First-principles data

F on N's site next to Zn on Ga's site in wurtzite GaN [P63mc] (charge -1, atom: Zn with 3 N at 1.96 to 1.99 Å and 1 F at 2.08 Å, part of the defect) was studied in HSE06 ΔSCF on r2SCAN geometries (remark: such values missed their lab check, which had only other elements), where its Zn 2p binding energy minus that of zinc substituting for gallium in charge state -1 equals 0.62 eV. Within LAK ΔSCF on r2SCAN geometries, a Zn atom (neighbours O at 1.92, 2.00 and 2.06 Å; H at 1.64 Å; nearest metal Zn at 2.98 Å; 1.64 Å from the defect) at an O vacancy holding one H (charge -1; as H on metal; the missing O was bonded to 2 In and 2 Zn; nearest metals In at 1.7 Å, In at 2.1 Å, Zn at 2.3 Å, Zn at 2.3 Å and In at 3.2 Å) in In-Ga-Zn oxide (amorphous, 4:2:3 metal atomic ratio) (remark: not checked against measurements; a learned potential made the glass; metals trap two of the electrons, and in HSE06 such forms are almost never as stable as charge +1; without the cell's charged background, about 0.2 eV higher per unit of positive charge) is found to have a ΔE$_{B}$(Zn 2p) with respect to the pristine-film Zn average of -0.04 eV. Within HSE06 ΔSCF on r2SCAN geometries, a Se self-interstitial (Se$_{i}$) in zinc-blende ZnSe (charge 0, atom: Zn with 4 Se at 2.42 to 2.49 Å, 2.5 Å from the defect) (remark: such values missed their lab check, which had only other elements) is found to have a Zn 2p binding energy shift with respect to the pristine bulk of -0.08 eV. Within r2SCAN ΔSCF, a Zn atom (neighbours O at 1.89, 1.91, 1.92 and 2.05 Å; nearest metal Ga at 2.78 Å) in amorphous Ga-Zn oxide (Ga:Zn = 2:1) (defect-free, quenched sample 5) (remark: not checked against measurements; a learned potential made the glass) is found to have a ΔE$_{B}$(Zn 2p) with respect to the pristine-film Zn average of -0.22 eV.